First-principles data

Formula, Symmetry, Method, Sr 4d contribution to N(E_F) in states per eV per Sr atom, Ti 3d contribution to N(E_F) in states per eV per Ti atom, Ta 5d contribution to N(E_F) in states per eV per Ta atom, O 2p contribution to N(E_F) in states per eV per O atom
TaTi2Sr3O9, #164, r²SCAN+U, 0.019, 0.93, 0.31, 0.017